First-principles data

SevenNet-0 (machine-learned potential) predicts that ordered Ba₀.₅Ca₀.₅O (P4/mmm) has a volume of 19 Å3/atom. optPBE-vdW predicts that a (001) slab of PdNi₄Cu₄ (I4/mmm) (thickness t = 3.5 Å) has a net magnetization of 0.3 μ_B/atom. vdW-DF2 gives a 2D sheet of ZrP₂O₆F₂ (P3̄m1) (1 layer thick) a valence band maximum below the vacuum level of 8.4 eV. r2SCAN gives a (0001) slab of IrCu₂ (P3̄m1) (thickness t = 18.8 Å) a work function Φ of 5.2 eV. HSE06 gives a (110) slab of β-PtO₂ (thickness t = 6.4 Å) a valence band maximum below the vacuum level of 7.6 eV. HSE06+D3 predicts that a sheet of InGaTe2 (P-3m1) (1 layer) has an avg. NN distance rNN of 2.690 Å, a distance between the outermost atomic planes of 5.270 Å and a lattice parameter a of 4.189 Å. HSE06 gives nickel at the palladium position in La₂PdGe₂ (C2/m) (1/6 substitution) a DOS within ~0.4 eV of EF of 0.422 states/eV per atom. PBEsol predicts that a (112̄0) slab of Ir₃Co₄ (R3̄m) (thickness t = 6.6 Å) (remark: doubtful) has a DOS within ~0.2 eV of EF of 1.362 states/eV per atom and a DOS spin polarization near EF of -17.55 %. rVV10 predicts that the (11-20) surface of hcp Sn (P63/mmc) (8.4 Å film) (remark: doubtful: it includes the strain energy of another functional's geometry) has an E_surf of 0.5 J m⁻². Experiment gives Sn (I41/amd) a mean surface energy of 0.685 J/m² (at the melting point). PBEsol predicts that a neutral vacancy on the selenium sublattice (next to 1 Y) in CaYSe₂F (P4/nmm) (30-atom simulation cell) has a DOS within ~0.4 eV of EF of 0.168 states/eV per atom. HSEsol gives a sheet of NbO2I an EA of 4.4 eV. HSE06 gives a (112̄0) slab of BaAgSi (P6₃/mmc) (thickness t = 8.7 Å) a DOS within ~0.2 eV of EF of 0.695 states/eV per atom. r2SCAN gives a (010) slab of AgCoF₄ (Cmmm) (thickness t = 10.9 Å) (remark: not the ground state) a valence band maximum below the vacuum level of 7.2 eV. vdW-DF-C09 gives aluminum at the copper position (4-fold site) in mcbirneyite (Cu₃V₂O₈) (1/6 substitution) a total spin magnetic moment of the cell of 2 Bohr magnetons and a maximum site-projected spin moment of 0.438 Bohr magnetons. WC predicts that Ga substituting for Si in wadsleyite (Mg2SiO4) (Imma) (1 in 4) (remark: doubtful: it includes the strain energy of another functional's geometry) has a substitution energy of 4.9 eV. HSE06 predicts that the (100) surface of Fe4Pt2Pd3 (C2/m) (4.0 Å film) has a net magnetization of 1.8 μ_B/atom. LDA gives Ag substituting for Hg (site 2 of 2) in MgHgZnS3 (P3m1) (1 in 6) (remark: doubtful: the moment doesn't fit the electron count, so bands are partly filled on this k-mesh) a total spin magnetic moment of the cell of 0.535 Bohr magnetons and a maximum site-projected spin moment of 0.077 Bohr magnetons. r2SCAN+D3(BJ) predicts that a 2D sheet of Hf₂TiS₂Se₄ (C2/m) (1 layer thick) has a valence band maximum below the vacuum level of 5.9 eV. TM predicts that neutral interstitial oxygen in ScPt₇ (Fm3̄m) (32-atom simulation cell) has a DOS within ~0.4 eV of EF of 0.902 states/eV per atom. PBEsol gives Si₃Ge₂Sn (Cm) a lowest optical phonon frequency at Γ (imaginary shown as negative) of 63.27 1/cm. HISS predicts that a 2D sheet of orthorhombic SiAs₂ (Pbam) (N = 3 layers) has a calculated direct gap Eg,dir of 2.111 eV. rMS-RPBEl predicts that Bi substituting for Ge in Cu2GeSe3 (P31m) (1 in 6) has a DOS within ~0.4 eV of EF of 0.388 states/eV per atom. r2SCAN predicts that platinum at the silicon position in Fe₃Si (Fm3̄m) (1/8 substitution) has a lattice parameter a of 5.667 Å, a mean distance between the dopant and its 8 nearest neighbours of 2.515 Å and an atomic volume change ΔΩ/Ω0 of 2.475 %. revPBE0 gives Ga₃Al₂AsNP₃ (C222₁) a calculated VBM–CBM gap of 2.6 eV.